We ran SevenNet-l3i5 (machine-learned potential) on InGaZnO₄ in R3m and found that its heat of formation is -1.6 eV atom⁻¹.

When MgCd₄Se₅ in I-4m2 is calculated with PBE+D3(BJ) (remark: doubtful: it includes the strain energy of another functional's geometry), the heat of formation is -0.7 eV atom⁻¹.

When zircon-type BNbO₄ is calculated with optB86b-vdW (remark: doubtful: it includes the strain energy of another functional's geometry), the heat of formation is -2.8 eV atom⁻¹.

When MnSnSbAsO₈ in Cm is calculated with r2SCAN (remark: doubtful: it includes the strain energy of another functional's geometry), the heat of formation is -1.5 eV atom⁻¹.

We ran PET-OMAD-S (machine-learned potential) on LaCu₂Si₂ in I4/mmm and found that its heat of formation is -0.6 eV atom⁻¹.

We ran PBEsol on SrPtIn₂ in Cmcm and found that its heat of formation is -0.7 eV atom⁻¹.

We ran PBE on GaAl5PSb2As3 in Pm and found that its heat of formation is -0.3 eV atom⁻¹.

We ran PET-MAD-S 1.6 (machine-learned potential) on Al₄P₃As in Cm and found that its heat of formation is -0.7 eV atom⁻¹.